Computed values

With hybrid DFT (HSE06), we obtain for NO_S in free-standing monolayer 1T-HfS2 (remark: a lower bound, as the guest's own compounds aren't counted; not checked against measurements) a formation energy when neutral (Hf-rich, with N from N2 gas and O from O2 gas) of -3.05 eV and a formation energy when neutral (S-rich, with N from N2 gas and O from O2 gas) of -0.39 eV.
Calculations on Si–Ge bond scission in aqueous Si(GeH3)3-GeH3, a molecular model of SiGe, by H2O with the aid of H3PO4 (extra explicit H2O: 3, etchant: 1 mol/L, pathway: direct, no adduct) with LC-ωPBE-D3(BJ)/SMD//B3LYP-D4 (remark: this method missed its lab check) yield a Gibbs energy of the reactant complex relative to the separated reactants (25 °C) of 34.0 kJ/mol, a Gibbs energy of the intermediate relative to the separated reactants (with the bond broken and a new group on the center, 25 °C) of 141.2 kJ/mol, a Gibbs energy of the second transition state relative to the separated reactants (2 H transfers, 25 °C) of 140.8 kJ/mol and a Gibbs energy of the product complex relative to the separated reactants (25 °C) of 4.6 kJ/mol.
Calculations on an O atom (bonded to 2 Si of the surface) of reacted O2 (split into O (on Si) and O (on Ge and Si)) on buckled-dimer Si0.5Ge0.5(100)p(2×2) surface without adsorbates (surface coverage 0.82 nm⁻²) with r2SCAN+rVV10 (remark: one random arrangement of the alloy; other products may be lower) yield a bond length O-Si (to the surface) of 1.68 Å and a height above the adsorbate-free surface's top heavy atom of -0.1 Å.
Calculations on Sc substituting for one Si atom at a depth of 2.5 Å in Si-terminated tetragonal WSi2(112) with r2SCAN+rVV10 on rescaled rev-vdW-DF2 geometries (remark: the same calculation in rev-vdW-DF2 missed its lab check on pure metals) yield a substitution energy (Sc taken from solid Sc, Si returned to solid Si) of 0.83 eV and a segregation energy (from the like site 4.4 Å deep, negative if this site is favored) of -0.25 eV.
Calculations on an O atom (bonded to 1 Ga and 3 Zn; 2.45 Å from the defect) at interstitial H (charge -1; as H on metal; nearest metals Zn at 1.7 Å, Zn at 1.7 Å, Zn at 2.6 Å, Ga at 2.7 Å and Zn at 2.7 Å) in amorphous Ga-Zn oxide (Ga:Zn = 1:2) with HSE06 on r2SCAN geometries (remark: such values missed their lab check; a learned potential made the glass; usually not the lowest form at this charge) yield a quadrupole coupling C_Q of ¹⁷O of -4.21 MHz.
With DFT (r2SCAN), we obtain for an O atom (bonded to 2 In and 1 Ga; 3.42 Å from the defect) at an O vacancy (charge +2; the missing O was bonded to 3 In and 1 Ga; nearest metals In at 2.0 Å, In at 2.2 Å, Ga at 2.4 Å, In at 2.8 Å and Zn at 3.6 Å) in low-density amorphous InGaZnO4 (4.75 g/cm³) (remark: not checked against measurements; a learned potential made the glass; includes a lasting rearrangement of the glass; without the cell's charged background, about 0.2 eV higher per unit of positive charge; with the core hole its sign may differ) an initial-state O 1s binding-energy shift (relative to its element's mean in the defect-free film) of 0.24 eV and an initial-state O 1s binding-energy shift (relative to the same atom without the defect) of 0.41 eV.
Calculations on Ga(CH3)2I + HI → Ga(CH3)I2 + CH4 (gas-phase protonolysis) with CCSD(T)//ωB97X-D3(BJ) yield a reaction enthalpy at 298 K of -134.9 kJ/mol.
With r2SCAN+rVV10//rev-vdW-DF2, we obtain for the reaction Si2H6* → 2 SiH3* on Rh(111) precovered with 1.3 hfac per nm² (1.57 nm² cell, hfac: hexafluoroacetylacetonate) (remark: the same calculation in rev-vdW-DF2 missed its lab check on clean surfaces' barriers; the path may rise further; only an estimate, as no saddle converged; the slab's lower magnetic state isn't used; further bonds break past the saddle) a reverse activation barrier from the separately adsorbed products of 5.44 eV and an energy of the transition state relative to the gas-phase reactant of -0.21 eV.
Calculations on the band of the bend of OH bonded to Ru and Si (one mode per cell) at the reacting site before the step O-Ru(C5H5)* + H2O → O-Ru(OH)* + CpH (earlier: RuCp2 binds at O-H and loses Cp as CpH) on α-cristobalite SiO2(101) with 4.9 single silanols per nm² (1.6 nm² cell) with r2SCAN+rVV10 (remark: such values missed their lab check in r2SCAN+rVV10) yield a harmonic wavenumber of 972 cm-1.
Calculations on the recoil ejection of SiF2 from the surface of initially bare β-Si3N4(10-10), then modified (added HF: 6.8 per nm²) (T = 0 K, supercell area 1.32 nm², one trajectory following a 13.9 eV outward normal recoil of the whole SiF2 species, with its Si atom 2.26 Å deeper than the topmost atom and 2 Si–N bonds to the surface) with r2SCAN molecular dynamics yield a force pulling the SiF2 back (at 8.44 fs) of 6.98 eV/Å, a force pulling the SiF2 back (at 17.39 fs) of 7.98 eV/Å, a force pulling the SiF2 back (at 30.89 fs) of 7.50 eV/Å, a force pulling the SiF2 back (at 50.39 fs) of 2.33 eV/Å, a force pulling the SiF2 back (at 80.39 fs) of 0.03 eV/Å and a force pulling the SiF2 back (at 113.39 fs) of 0.03 eV/Å.
Calculations on C at an interstitial site (C_i) in germanium (at the measured lattice, charge +1, spin 1/2, about C2v symmetry, nucleus: Ge with 4 Ge at 2.44 to 2.45 Å, 7.31 Å from the atom with the most spin, mean of 4 alike) with hybrid DFT (HSE06) (remark: the isotropic part lacks core polarization) yield a principal ⁷³Ge hyperfine value (smallest in size) of -1.06 MHz, a principal ⁷³Ge hyperfine value (middle in size) of -1.11 MHz and a principal ⁷³Ge hyperfine value (largest in size) of -1.77 MHz.
With hybrid DFT (HSE06), we obtain for a Ti–La defect pair (Ti_Hf–La_Hf) in ordered Hf0.5Zr0.5O2 (Pc) (ordered alloy, ground-state structure in each charge state) (remark: the pair may not be bound; the supercell may bias an open shell's anisotropy; not checked against measurements) a change in formation energy at a hydrostatic volume change of -1.5% (charge -2, Fermi level at the valence band top) of 293 meV, a change in formation energy at a hydrostatic volume change of +1.5% (charge -2, Fermi level at the valence band top) of -283 meV, a change in formation energy at -2% biaxial strain in the (001) plane (charge -2, Fermi level at the valence band top) of 411 meV, a change in formation energy at +2% biaxial strain in the (001) plane (charge -2, Fermi level at the valence band top) of -447 meV, a change in formation energy at -1% strain under uniaxial stress along [100] (charge -2, Fermi level at the valence band top) of 26 meV and a change in formation energy at +1% strain under uniaxial stress along [100] (charge -2, Fermi level at the valence band top) of -42 meV.
Calculations on the reaction Al(CH3)2* + H* → AlCH3* + CH4(g) (elimination from an adsorbed fragment; the group's CH3 leaves with the other site's H) at two bonded surface atoms (Al-H and N-Al(CH3)2) on otherwise adsorbate-free AlN(10-10) (1.23 nm² supercell) with rev-vdW-DF2//r2SCAN+rVV10 (remark: not checked against measurements; the surface rearranged as it relaxed) yield a reaction energy (to the separated products) of 1.00 eV, a reaction energy (to the adsorbed products, before desorption) of 0.68 eV and a desorption energy of the gaseous product of 0.32 eV.
Calculations on gaseous Te(tBu)2 (name: bis(tert-butyl)tellurium) with binary-encounter-Bethe (BEB) theory on G0W0 levels//ωB97X-D3(BJ) (remark: not checked against measurements) yield a total electron-impact ionization cross section at 8 eV of 0.280 Å², a total electron-impact ionization cross section at 10 eV of 1.32 Å², a total electron-impact ionization cross section at 12 eV of 2.75 Å², a total electron-impact ionization cross section at 15 eV of 6.04 Å², a total electron-impact ionization cross section at 20 eV of 12.9 Å² and a total electron-impact ionization cross section at 30 eV of 22.3 Å².
Calculations on an H atom (of a hydroxyl; nearest O at 0.983 and 1.70 Å; its O has Ga at 1.89 Å (which has 3 O), In at 2.22 Å (6 O)) at an O vacancy holding two H (charge +2; as one H on metal and a hydroxyl; the missing O was bonded to 3 Ga; nearest metals Ga at 1.5 Å, Zn at 2.9 Å, Ga at 3.0 Å, Ga at 3.0 Å and Ga at 3.0 Å) in amorphous In-Ga-Zn oxide (In:Ga:Zn = 1:4:1) with DFT (r2SCAN) (remark: such values missed their lab check, which had only other elements; a learned potential made the glass; includes a lasting rearrangement of the glass) yield a quadrupole coupling C_Q of ²H of 0.233 MHz and a field-gradient asymmetry η of 0.09.
With r2SCAN on HSE06 geometries, we obtain for a Mg–Cu defect pair (Mg_Zn–Cu_Zn) in zinc oxide (charge +1, spin 1, about C1 symmetry, nucleus: O with 1 Cu at 1.89 Å, 1 Mg at 1.97 Å and 2 Zn at 2.03 to 2.04 Å, 1.89 Å from the atom with the most spin) a net spin on the atom (in its Voronoi cell) of 0.148 electrons.
Calculations on a single Pt adatom at an A step (with a square microfacet) of Ru(0001) with r2SCAN+rVV10 (remark: this method missed its lab check on metal adatoms; the slab's magnetism may be an artefact) yield an adsorption energy at the step's foot, from the free atom (negative if bound) of -6.716 eV.
With HSE06 on r2SCAN geometries, we obtain for an O atom (bonded to 1 In, 1 Ga and 2 Zn; 2.75 Å from the defect) at an O vacancy holding one H (charge -1; as H on metal; the missing O was bonded to 1 In, 1 Ga and 2 Zn; nearest metals Zn at 1.5 Å, Ga at 1.7 Å, Zn at 2.0 Å, In at 2.6 Å and Ga at 3.5 Å) in amorphous In-Ga-Zn-O (In:Ga:Zn = 1:3:6) (remark: such values missed their lab check; a learned potential made the glass; metals trap two of the electrons, and in HSE06 such forms are almost never as stable as charge +1) a quadrupole coupling C_Q of ¹⁷O of -2.34 MHz.
With rev-vdW-DF2, we obtain for Co(NO) adsorbed on (110)-oriented, Al/Co-terminated CoAl after prior adsorption of 11.0 O atoms per nm² (surface cell area 0.91 nm²) (remark: this method missed its lab check on clean surfaces; it binds differently on the clean surface) a change in adsorption energy from the clean surface (positive if weaker) of 0.10 eV.
Calculations on a Ru atom (bonded to 5 O, and to 2 Mo of the surface) of intact adsorbed Ru(acac)3 on adsorbate-free Mo(110) (surface coverage 0.65 nm⁻²) with PBEsol ΔSCF on r2SCAN+rVV10 geometries (remark: not checked against measurements; partly dissociated, with a bond stretched by over 18%; at best metastable, as a reacted form is lower; less sure for a transition metal in a compound) yield a core-level Ru 3d5/2 binding-energy shift (relative to Ru bonded to 10 C in gaseous RuCp2, after adding the adsorbate-free surface's work function) of -0.75 eV.
With a mean-field microkinetic model on optB88-vdW//rev-vdW-DF2 (worse than guessing on published processes), we obtain for three-step thermal ALD of W on the W(110) surface with sequential W(CO)6, O3 and H2 exposures (doses: 10 Pa for 2 s then 100 Pa for 10 s then 100 Pa for 10 s, with 5 s purges) (remark: this model missed its lab check; the model has no sink for the precursor's carbon, so any that stays limits growth; saturation is unsure, as dense layers rebuild the surface; self-limited growth, with solid W17O47 favoured) a net W growth per cycle (100 °C) of 0.31 atoms/nm², a net W growth per cycle (200 °C) of 2.9 atoms/nm² and a net W growth per cycle (400 °C) of 2.9 atoms/nm².
Calculations on a zero-bias junction of w-Al0.67Sc0.33N(0001) with Ti-terminated TiN(111) on both sides (8 cation planes thick, ordered alloy with zigzag chains of the rarer cation, rock-salt TiN strained to fit the film, abrupt single-domain model, with Ru in place of the metal of the electrode's first plane at its top interface, at the top electrode) with PBEsol with a finer k-mesh on r2SCAN+rVV10 geometries (remark: the same calculation in r2SCAN+rVV10 missed its lab check; the electrode is strained by up to 5.6%; an electrode reconstructed; includes any change in the interface's bonding) yield a change in the electron barrier on polarization switching (pointing away from the electrode minus toward it) of -0.07 eV.
With DFT (r2SCAN), we obtain for an In atom (with a share of the trapped electrons; neighbours O at 2.11, 2.16, 2.20 and 2.21 Å; nearest metal In at 2.71 Å; 2.74 Å from the defect) at interstitial H (charge -1; as a hydroxyl; nearest metals Zn at 2.4 Å, Zn at 2.7 Å, In at 2.7 Å, In at 2.9 Å and In at 2.9 Å) in amorphous In-Ga-Zn-O (In:Ga:Zn = 3:1:1) (remark: such values missed their lab check, which had only other elements; a learned potential made the glass; metals trap two of the electrons, and in HSE06 such forms are almost never as stable as charge +1; includes a lasting rearrangement of the glass) a quadrupole coupling C_Q of ¹¹⁵In of 372 MHz and a field-gradient asymmetry η of 0.64.
With DFT (r2SCAN), we obtain for the 14 O atoms (those within 4 Å of the defect) at an O vacancy (charge 0; the missing O was bonded to 1 In and 2 Ga; nearest metals In at 1.7 Å, Ga at 1.8 Å, Ga at 2.6 Å, Ga at 3.1 Å and In at 3.8 Å) in amorphous In-Ga-Zn oxide (In:Ga:Zn = 3:2:1) (remark: not checked against measurements; a learned potential made the glass) a mean initial-state O 1s binding-energy shift (relative to the same atoms without the defect) of 0.02 eV.
Calculations on Zr migration by the vacancy mechanism in RhAl (Pm-3m) (on Rh's site, paired with a vacancy of Rh, rich limits set by the pure elements or spontaneous vacancies, ignoring other compounds) with optB86b-vdW on r2SCAN geometries (remark: the same calculation in r2SCAN missed its lab check; may not be converged with the cell's size; an upper bound; diffusion in real samples may be far faster) yield an activation energy of diffusion with equilibrium vacancies (Rh-rich) of 5.01 eV and an activation energy of diffusion with equilibrium vacancies (Al-rich) of 3.27 eV.
With DFT (r2SCAN), we obtain for an O atom (bonded to 2 In and 1 Ga; to 3 In and 1 Ga without the defect; 2.52 Å from the defect) at interstitial H (charge -1; as a hydroxyl; nearest metals In at 2.4 Å, In at 2.5 Å, In at 2.5 Å, In at 2.6 Å and Ga at 3.0 Å) in amorphous In-Ga oxide (In:Ga = 2:1) (remark: such values missed their lab check; a learned potential made the glass; metals trap two of the electrons, and in HSE06 such forms are almost never as stable as charge +1; includes a lasting rearrangement of the glass; the sign means little, as η is near 1) a quadrupole coupling C_Q of ¹⁷O of -4.23 MHz and a field-gradient asymmetry η of 1.
Calculations on SiH3N(CH3)2* → N(CH3)2* + SiH3* on CoSi2(111) with Si termination and a PF3 precoverage of 1.8 per nm² (surface cell area 1.12 nm²) with r2SCAN+rVV10//rev-vdW-DF2 (remark: the same calculation in rev-vdW-DF2 missed its lab check on clean surfaces' barriers; a lower path may have been missed; any barrier to entering the layer is left out) yield an energy of the transition state relative to the gas-phase reactant of -0.57 eV.
With DFT (r2SCAN), we obtain for substitutional As on the O site (As_O) in bixbyite indium oxide (Ia-3) (total spin moment of 1 μB in the +4 charge state and 0 μB in the +3 charge state) (remark: it has rearranged away from the named sites; one charge is never the lowest (negative U); such barriers missed their lab check, and real ones can be far lower) a Marcus capture barrier (electron capture at charge +4) of 0.00 eV.
With RPBE//rev-vdW-DF2, we obtain for Al(N(CH3)2)I2 adsorbed on Al-terminated D0₂₃-ZrAl3(110) (remark: the same calculation in rev-vdW-DF2 missed its lab check on binding energies; some starts fell apart, so it may be short-lived) a harmonic free energy of adsorption at 10 Pa (200 °C) of -0.02 eV, a harmonic free energy of adsorption at 10 Pa (300 °C) of 0.28 eV and a harmonic free energy of adsorption at 10 Pa (400 °C) of 0.57 eV.
Calculations on gaseous InF3(NCMe) (name: (acetonitrile)trifluoroindium) with G0W0@ωB97X-D3(BJ)//ωB97X-D3(BJ) yield a binding energy of occupied level 1 (counted from the highest, with levels of like energy grouped) of 12.9 eV.
With DD-r2SCAN, we obtain for substitutional Ag on the Al site (Ag_Al) in corundum (alumina) (total spin moment of 0 μB in the +2 charge state and 1 μB in the +1 charge state) a transition level above valence band (+2/+1) of 1.47 eV and a transition level below conduction band (+2/+1) of 8.68 eV.
Calculations on the reaction O-H* + TiF4 → O-TiF3* + HF (first ligand exchange) on hydroxylated monoclinic HfO2(-111) surface bearing 2.3 terminal OH and 2.3 bridging OH per nm² (1.31 nm² supercell) with r2SCAN+rVV10 (remark: this method missed its lab check on barriers) yield an activation barrier (from the adsorbed state) of 0.99 eV, a transition-state energy (relative to the separated reactants) of -2.06 eV, a reverse barrier (from the adsorbed products) of 0.56 eV and an overall barrier (largest rise from any state to a later one, desorption included) of 1.13 eV.